Computed values

ClF3Ge2 in P213, #198 | DFT-r2SCAN | E_f -1.83 eV per atom
Al3MnN4 in Pm, #6, (3 1 0)-oriented surface | DFT-r2SCAN | E_surf 2.16 J m⁻²
IrNi11 in P-3m1, #164 | DFT-r2SCAN | E_f 0.04 eV per atom
C16FeTi15 in Im-3m, #229 | DFT-r2SCAN | modulus of rigidity (G) 191 GPa | elastic modulus (E) 460 GPa
Al3O6Y in C2/c, #15, spin-paired calculation | DFT-r2SCAN | volume per atom 10.7 A^3/atom
chlormanganokalite (potassium hexachloromanganate(II)), (11-20)-oriented surface | r2SCAN+U+rVV10 | E_surf 0.26 J m⁻²
BrHV in Pmmn, #59 | r2SCAN+rVV10 | volume per atom 16.8 A^3/atom
NaO4V2 in Pnma, #62 | DFT-r2SCAN | largest atomic magnetic moment 1.23 μ_B | volume magnetization μ_0M 0.50 T | absolute DOS spin polarization at E_F 100 % | energy of the lowest non-ferromagnetic order relative to the ferromagnetic state 20 meV per magnetic atom
BaIrTe3 in P21/c, #14 | DFT-r2SCAN | volume per atom 33.9 A^3/atom
KNaO6Tc2 in P4/mmm, #123, (1 0 2)-oriented surface | DFT-r2SCAN | E_surf 1.06 J m⁻²
BiSe5Sr2Y in C2, #5 | DFT-r2SCAN | volume per atom 30.7 A^3/atom
TlVO3 (thallium(I) metavanadate) in Pm-3m, #221 | DFT-r2SCAN | magnetic moment 0.09 Bohr magnetons per atom
FeLiN2Sr2 in P42/mnm, #136 | DFT-r2SCAN | largest altermagnetic splitting between spin-up and spin-down bands 0.26 eV | avg. altermagnetic splitting ΔE_avg 0.062 eV | energy of the lowest non-altermagnetic order relative to the lowest altermagnetic order 0.4 meV per magnetic atom
Co3H5Ni6Pd2 in P-3m1, #164 | DFT-r2SCAN | theoretical density 9.08 g/cm3 | formation energy with respect to competing phases 83 meV/atom | cohesive energy 3.83 eV per atom | total density of states (TDOS) at E_F 0.71 per eV per atom
Si5Y2 in Pmmn, #59 | PET-MAD, harmonic, on a structure that the potential relaxed and DFT didn't | frequency of the softest zone-centre optic mode with a machine-learning interatomic potential (negative when imaginary) -138 cm⁻¹ | highest zone-centre mode wavenumber from an ML force field neglecting LO/TO splitting 468 cm⁻¹ | lowest cell-doubling zone-boundary phonon frequency (MLIP, imaginary modes shown as negative) -138 cm⁻¹ | imaginary soft-mode frequency from an ML potential (most negative value, 0 if none) -138 cm⁻¹ | phonon ω_max (MLIP) 468 cm⁻¹
H11N30ReSi18 in P1, #1 | DFT-r2SCAN | modulus of rigidity (G) 82 GPa | elastic modulus (E) 195 GPa